First-principles data

r²SCAN run on Zn4Ag5Ca2 in Immm, #71 finished: formation energy from the elements = -0.16 eV atom⁻¹
r2SCAN+rVV10 run on CoPr4Br5 in C2/m, #12 finished: formation energy from the elements = -1.53 eV atom⁻¹
r2SCAN+U run on CuNpF6 in P-1 finished: formation energy from the elements = -3.11 eV atom⁻¹
r²SCAN run on Pd9Nb2Sc in I4/mmm, #139 finished: formation energy from the elements = -0.56 eV atom⁻¹
r2SCAN+rVV10 run on Cu2RbBr2Cl in Cmcm, #63 finished: formation energy from the elements = -0.98 eV atom⁻¹
r²SCAN run on Hf3Co8Ni in R3m finished: formation energy from the elements = -0.21 eV atom⁻¹
r²SCAN run on Sr5InAl8 in R-3m finished: formation energy from the elements = -0.32 eV atom⁻¹
r²SCAN run on Sr3Pd7Zn2 in R-3m finished: formation energy from the elements = -0.67 eV atom⁻¹
r2SCAN+U run on UGaTlCl6 in P-31c, #163 finished: formation energy from the elements = -1.60 eV atom⁻¹
r²SCAN run on KAgHfSeS2 in P21/m finished: formation energy from the elements = -1.35 eV atom⁻¹
r²SCAN run on Au2Co2Zr5 in Cmce, #64 finished: formation energy from the elements = -0.33 eV atom⁻¹
r²SCAN run on HfSc3Y in Pmma, #51 finished: formation energy from the elements = 0.11 eV atom⁻¹
r²SCAN run on Ir9CrV2 in P4/mmm, #123 finished: formation energy from the elements = -0.43 eV atom⁻¹
r²SCAN run on V4TaTi in F-43m, #216 finished: formation energy from the elements = 0.00 eV atom⁻¹
r2SCAN+rVV10 run on CoPr6Br10 in P-1, #2 finished: formation energy from the elements = -1.77 eV atom⁻¹
r2SCAN+rVV10 run on Al2Ce3I2 in C2/m, #12 finished: formation energy from the elements = -0.89 eV atom⁻¹
r²SCAN run on PdLa2N2 in I4/mmm, #139 finished: formation energy from the elements = -1.35 eV atom⁻¹
r2SCAN+rVV10 run on Hg3CsCl7 in C2/m, #12 finished: formation energy from the elements = -1.13 eV atom⁻¹
r²SCAN run on Sr2RhAg in Amm2 finished: formation energy from the elements = -0.22 eV atom⁻¹
r²SCAN run on CoIrPt6 in I4/mmm finished: formation energy from the elements = -0.06 eV atom⁻¹
r2SCAN+rVV10 run on Al2Si2O9H4 in Cc, #9 finished: formation energy from the elements = -2.46 eV atom⁻¹; vs measured: formation enthalpy = -4118.8 kJ/mol (dickite, 298.15 K)
r²SCAN run on Cu6AuSi in P-6m2 finished: formation energy from the elements = -0.03 eV atom⁻¹
r²SCAN run on Rh6CaSb4 in P-6m2, #187 finished: formation energy from the elements = -0.61 eV atom⁻¹
r²SCAN run on PbCePdS3 in P21/m finished: formation energy from the elements = -1.25 eV atom⁻¹
r²SCAN run on AlIn4Ca5 in P4/mmm, #123 finished: formation energy from the elements = -0.50 eV atom⁻¹
r2SCAN+U run on Li4CrOsO6 in C2 finished: formation energy from the elements = -2.06 eV atom⁻¹
r²SCAN run on IrNi7Fe4 in P-1, #2 finished: formation energy from the elements = -0.06 eV atom⁻¹
r2SCAN+rVV10 run on AuRb4Br3 in Cmmm, #65 finished: formation energy from the elements = -1.52 eV atom⁻¹
r²SCAN run on AlNb6Ti8 in R-3, #148 finished: formation energy from the elements = 0.00 eV atom⁻¹
r²SCAN run on SrPt2AlGe in P4/nmm finished: formation energy from the elements = -0.96 eV atom⁻¹
r²SCAN run on PdNi3TiZr2As4 in Pm, #6 finished: formation energy from the elements = -0.83 eV atom⁻¹
r²SCAN run on ZnSc2As in Amm2, #38 finished: formation energy from the elements = -0.90 eV atom⁻¹